hydroxylated m-ZrO$_2$ ($\bar{1}$11) surface, bridging OH density 4.5 nm⁻², following replacement of 4.5 OH nm⁻² by F, reaction OH(surface) + HF(g) → F(surface) + H2O(g), lateral cell area of 1.33 nm² by RPBE//r²SCAN+rVV10 (remark: not checked against measurements) => mean reaction energy (from zero up to this coverage) -0.55 eV, mean reaction energy (from 3.0 per nm² up to this coverage) -0.49 eV
underdense amorphous InGaZnO$_4$ of density 5.53 g/cm³, Ga atom (bonded to 4 O; 3.06 Å from the defect) at interstitial H (charge -1; as H on metal; nearest metals Ga at 1.6 Å, Zn at 1.7 Å, Ga at 3.1 Å, Ga at 3.1 Å and Ga at 3.1 Å) by LAK on r²SCAN geometries (remark: such values missed their lab check; a learned potential made the glass; usually not the lowest form at this charge) => quadrupole coupling C_Q of ⁷¹Ga 16.1 MHz
amorphous In-Ga-Zn oxide (In:Ga:Zn = 1:1:2), In atom (bonded to 5 O at 2.03 to 2.22 Å), defect-free, quenched sample 3 by DFT-r2SCAN (remark: such values missed their lab check, which had only other elements; a learned potential made the glass) => quadrupole coupling C_Q of ¹¹⁵In 349 MHz, field-gradient asymmetry η 0.67
amorphous mixed oxide of indium, gallium and zinc in the atomic proportions 2:1:2, O atom (bonded to 2 In and 2 Zn; to 1 In and 2 Zn without the defect; 3.71 Å from the defect) at interstitial H (charge -1; as a hydroxyl; nearest metals Zn at 2.6 Å, In at 2.7 Å, In at 2.7 Å, In at 2.8 Å and Zn at 3.0 Å) by DFT-r2SCAN (remark: such values missed their lab check; a learned potential made the glass; metals trap two of the electrons, and in HSE06 such forms are almost never as stable as charge +1; includes a lasting rearrangement of the glass) => quadrupole coupling C_Q of ¹⁷O 3.96 MHz, field-gradient asymmetry η 0.41
amorphous SiO$_2$ with 4.1×10¹⁴ OH/cm², (2,4-dimethylpentadienyl)(ethylcyclopentadienyl)ruthenium adsorbed on a full inhibitor layer of acetic acid (bound by AcOH + OH* → C2H3O2* + H2O; 3.4 per nm²), lateral cell area: 1.45 nm² by rev-vdW-DF2//r²SCAN+rVV10 (remark: not checked against measurements; crowded by its periodic images; one patch of a glass that a learned potential made; the slab has a lower form) => molecular adsorption energy (negative if bound) -0.67 eV
the gas-phase dissociation Me-amd⁻ → CH3NC(CH3)N + CH3⁻, parent molecule: the neutral radical of the N,N'-dimethylacetamidinato ligand by ωB97M-V//ωB97X-D3(BJ) (remark: not checked against measurements) => dissociation energy at 0 K 4.79 eV
bare copper(111), reaction HfCp(NMe2)3 → C11H22HfN3* + H* (by C-H scission; HfCp(NMe2)3 = (cyclopentadienyl)tris(dimethylamido)hafnium) at a full inhibitor layer of 1,3-dimethylimidazol-2-ylidene (bound by IMe → C5H7N2* + ½ H2; 3.4 per nm²), less one molecule per cell,, 1.48 nm² supercell, gas pressure 10 Pa by transition-state theory on rev-vdW-DF2//r²SCAN+rVV10 (remark: not checked against measurements; a higher saddle may lie on the way; an unconfirmed saddle; the inhibitors move aside, over an unknown barrier; with estimated vibrations) => Arrhenius activation energy of the reaction from the adsorbed state (250 °C) 1.61 eV, log10 of the rate constant of the reaction from the adsorbed state in s⁻¹ (250 °C) -2.8, log10 of the reaction probability per collision (250 °C) -15.6
HfZrO4 (space group Pc), interstitial N, polar orthorhombic phase, Hf and Zr in alternate (001) planes, charge +3, C1 symmetry, local vibrational mode: the highest of 2 by DFT-r2SCAN (remark: its lab check passed, but had no case like this) => isotope shift of the harmonic wavenumber (¹⁵N in place of ¹⁴N at the defect's N) -25.9 cm-1
gas-phase SbH$_2$⁺ production via e⁻ + SbH$_2$(SiH$_3$) → SbH$_2$⁺ + SiH$_3$ + 2e⁻ by B2GP-PLYP-D3(BJ)//ωB97X-D3(BJ) (remark: not checked against measurements) => thermochemical threshold energy at 0 K 11.05 eV
gas-phase reaction HfI → Hf + I by a collision-limit estimate on CCSD(T)//PBE0-D3(BJ) (remark: not checked against measurements; spin-orbit coupling is treated only roughly) => log10 of an upper bound on the high-pressure rate constant in s⁻¹ (200 °C) -20.1, log10 of an upper bound on the high-pressure rate constant in s⁻¹ (300 °C) -14.1, log10 of an upper bound on the high-pressure rate constant in s⁻¹ (400 °C) -9.9
clean molybdenum (110) versus OH-terminated amorphous SiO$_2$ (4.1 OH/nm²), initial uptake of bis(2,4-dimethylpentadienyl)ruthenium with no inhibitor, partial pressure of the precursor: 10 Pa by transition-state theory on rev-vdW-DF2//r²SCAN+rVV10 (no better than guessing on published processes) (remark: this method missed its lab check on sticking probabilities; first steps on ideal surfaces, not a film's selectivity; one patch of a glass that a learned potential made; the slab has a lower form; this approach missed its lab check on selectivity; uptake on Mo(110) may be too high; uptake on SiO2 is rough) => log10 of the uptake rate on Mo(110) over that on SiO2 (150 °C) 9.5, log10 of the uptake rate on Mo(110) over that on SiO2 (250 °C) 8.4, log10 of the uptake rate on Mo(110) over that on SiO2 (350 °C) 7.9
bimolecular gas-phase exchange MoOCl$_4$ + Al(C$_2$H$_5$)$_3$ → MoO(C$_2$H$_5$)Cl$_3$ + Al(C$_2$H$_5$)$_2$Cl by transition-state theory with Eckart tunneling on r²SCAN-D4//ωB97X-D3(BJ) (remark: not checked against measurements; overstated, as the saddle lies below the reactants) => log10 of the rate constant in cm³ molecule⁻¹ s⁻¹ (100 °C, high-pressure limit) -12.5, log10 of the rate constant in cm³ molecule⁻¹ s⁻¹ (200 °C, high-pressure limit) -13.2, log10 of the rate constant in cm³ molecule⁻¹ s⁻¹ (300 °C, high-pressure limit) -13.7, log10 of the rate constant in cm³ molecule⁻¹ s⁻¹ (400 °C, high-pressure limit) -14.0
orthorhombic IrSi (iridium monosilicide) (space group Pnma), N trapped at a vacancy of Si, N adjacent to 4 Ir, with Ir of the host shifted off the regular lattice sites by DFT-r2SCAN (remark: rough, from a coarse k-mesh) => relaxation volume -1.4 Å³
twofold-coordinated O with a dangling bond (bonded to two Hf) near the a-HfO$_2$/monolayer-WS$_2$ interface, 1.2 Å into the amorphous HfO2 from interface 1, Fermi level at the VBM of monolayer WS2, against H2 molecules by HISS (remark: one site in one model; not checked against measurements) => formation energy from the H-passivated site (charge +1) 2.91 eV, formation energy from the H-passivated site (charge 0) 3.05 eV, formation energy from the H-passivated site (charge -1) 2.78 eV
gaseous Mn(CO)4, name: tetracarbonylmanganese by binary-encounter-Bethe (BEB) theory on Hartree-Fock orbitals with an ωB97M-V threshold (remark: not checked against measurements; its ionization threshold is unsure; Hartree-Fock's electronic state may differ from DFT's; a ground state's spin is unsure) => peak total electron-impact ionization cross section 13.0 Å², electron energy at the peak of the ionization cross section 98 eV
InMe3 adsorbed on Si(111), with one Cl on each top Si atom, coverage 0.87 per nm², reacted: split into InC2H6Cl (with Cl from the surface, unbound) and CH3 (on Si), 1 In-C bond opened by ωB97M-V//r²SCAN+rVV10 (remark: not checked against measurements; other products may be lower) => reactive adsorption energy from the gas (negative if exothermic) -1.54 eV
sinoite (disilicon dinitride oxide), antisite N on the O sublattice neighboring antisite N on the O sublattice, charge +2, C1 but nearly Cs symmetry, local vibrational mode: the highest of 2, mainly a stretch of N-N by RPBE at r²SCAN's lattice (remark: its lab check passed, but had no case like this) => harmonic wavenumber 1325 cm-1
perovskite-phase SrHfO$_3$ with 2 nitrogen substituted for oxygen and 1 oxygen vacancy for every 8 formula units, most favorable arrangement found, cell and ions relaxed, space group P1, referred to pseudo-cubic axes a ≤ b ≤ c by PBEsol on r²SCAN+rVV10 geometries (remark: not checked against measurements) => mean Born effective charge of O along a -2.84 e, mean Born effective charge of O along b -2.58 e, mean Born effective charge of O along c -2.79 e, mean Born effective charge of N along a -1.95 e, mean Born effective charge of N along b -3.44 e, mean Born effective charge of N along c -3.37 e
monolayer MoS2, with one top S in 16 missing, etch step HF(g) → F (on 1 Mo) + H (on 2 Mo) (HF splitting its H-F bond, starting over Mo and S), 1.40 nm² cell by rev-vdW-DF2//r²SCAN+rVV10 (remark: not checked against measurements) => activation barrier (from the adsorbed state) 0.49 eV, transition-state energy (relative to the separated reactants) 0.29 eV, reverse barrier 0.37 eV
gaseous Ti(NH2)3, name: triamidotitanium by ωB97M-V without VV10//ωB97X-D3(BJ) (remark: not checked against measurements) => mean static electronic polarizability 10.2 Å³
AlF adsorbed on Al/Co-terminated CoAl(110) by detailed balance with unit sticking on RPBE//rev-vdW-DF2 (remark: the same calculation in rev-vdW-DF2 missed its lab check on binding energies) => log10 of the desorption rate constant in s⁻¹ (200 °C) -10.5, log10 of the desorption rate constant in s⁻¹ (300 °C) -6.0, log10 of the desorption rate constant in s⁻¹ (400 °C) -2.8
gaseous bis(hexafluoroacetylacetonato)palladium (Pd(hfac)2), O atom (bonded to C and Pd; one of 4 alike), one molecule in free space by PBEsol ΔSCF on r²SCAN+rVV10 geometries (remark: its lab check passed, but lacked some of these elements) => core-level O 1s binding energy (from the vacuum level, calibrated to one measured line) 539.04 eV, core-level O 1s binding-energy shift (relative to O bonded to 2 H in gaseous H2O) -0.86 eV
the gas-phase protolysis Si(CH3)3(N(CH3)2) + HI → SiI(CH3)3 + HN(CH3)2 by r²SCAN-D4//ωB97X-D3(BJ) => reaction enthalpy at 298 K -41.5 kJ/mol
gas-phase ion-pair formation e⁻ + RhCp(cod) → Rh(cod)⁺ + Cp⁻ + e⁻, cod: 1,5-cyclooctadiene by ωB97M-V//ωB97X-D3(BJ) (remark: not checked against measurements) => thermochemical threshold energy at 0 K 8.10 eV
CH$_3$ adsorbed on the Hf/N termination of HfN(100) by detailed balance with unit sticking on optB88-vdW//rev-vdW-DF2 (remark: the same calculation in rev-vdW-DF2 missed its lab check on binding energies; the program warned about an electronic state) => log10 of the desorption rate constant in s⁻¹ (200 °C) -10.9, log10 of the desorption rate constant in s⁻¹ (300 °C) -6.4, log10 of the desorption rate constant in s⁻¹ (400 °C) -3.2
gaseous SiN, name: silicon mononitride by B2GP-PLYP-D3(BJ)//ωB97X-D3(BJ) => adiabatic ionization energy 9.84 eV, adiabatic electron affinity 3.15 eV
amorphous Si3N4 with 4.3 NH2 and 4.3 NH per nm², reaction N-H* + Ru(dmpd)2 → N-Ru(dmpd)* + Hdmpd (Ru(dmpd)2 = bis(2,4-dimethylpentadienyl)ruthenium) at a full inhibitor layer of acetylacetone (enol) (bound by Hacac + NH2* → C5H7O2* + NH3; 3.4 per nm²), 1.16 nm² cell, gas at 10 Pa by transition-state theory on optB88-vdW//r²SCAN+rVV10 (remark: not checked against measurements; from a constrained structure, not a true saddle; its edge-sharing tetrahedra may be unusually reactive; one patch of a glass that a learned potential made; the slab has a lower form; with estimated vibrations) => log10 of the rate constant of the reaction from the adsorbed state in s⁻¹ (250 °C) -79.0
trigonal Ta$_2$N (tantalum heminitride) (space group P$\bar{3}$1m), migration of the Cl interstitial, host N pushed off its site and replaced by Cl in the relaxed initial state by r²SCAN+rVV10 on rescaled r²SCAN geometries (remark: not checked against measurements; the lowest interstitial has a host atom off its site, which may take a high barrier to reach; the small cell strains the saddle, raising its energy; reaching this path from the most stable site may cost more) => migration barrier for diffusion in three dimensions (without zero-point energy) 2.02 eV, migration barrier for diffusion in three dimensions (with zero-point energy from r2SCAN) 2.01 eV
orthorhombic TiSi$_2$ (titanium disilicide) (space group Cmcm), randomly placed Si atoms on Ti sites, c = 3.0/100 per lattice site, or 9% relative to Ti sites only by DFT-PBEsol (remark: many defects may have changed form on relaxing) => density of states at the Fermi level 0.30 states/(eV atom)
hydroxylated monoclinic HfO2(-111), with 2.3 terminal OH and 2.3 bridging OH per nm², band of the O-H stretch of hydrogen-bonded OH bonded to two Hf (one mode per cell) at the reacting site before the step O-H* + O-HfCl3* → (O)2HfCl2* + HCl (earlier: HfCl4 binds at O-H and loses Cl as HCl), 1.3 nm² cell by r²SCAN+rVV10 => mean length of the stretching bonds 1.001 Å, Cartesian force constant between the bond's two atoms (along the bond) 32.8 eV/Å², hydrogen-bond length from H to O 1.72 Å
CH$_2$C(CH$_2$)N* dissociation to CH$_2$CN* + CH$_2$* on Si-precovered NiSi(111) (Ni/Si termination, 13.0 Si adatoms nm⁻²), simulation cell of 1.16 nm² in the surface plane by harmonic transition-state theory on rev-vdW-DF2 (remark: this method missed its lab check on clean surfaces' barriers; the surface itself rearranges) => log10 of the forward rate constant in s⁻¹ (200 °C) -12.4, log10 of the forward rate constant in s⁻¹ (300 °C) -8.0, log10 of the forward rate constant in s⁻¹ (400 °C) -4.8, log10 of the backward rate constant in s⁻¹ (300 °C, per site at unit coverages) -7.4
MgO (magnesia), Mg-site Y, defects of charge +1 at 1 × 10²⁰ cm⁻³, no scattering by free electrons or holes by PBEsol (partly with r²SCAN force constants) + T-matrix and Boltzmann transport (remark: the same calculation in r2SCAN missed its lab check on dopants that give free carriers; the defect's scattering is probably a little low) => lattice thermal conductivity at 300 K (with only the defect's force-constant change) 45.4 W/(m K)